Calculated properties

MgZnO2 (C2/m)
functional: PET-MAD-S 1.6 (machine-learned potential)
average κ_L at 300 K: 8.920 W/mK
average lattice thermal conductivity of the isotopically pure crystal at 300 K: 9.063 W/mK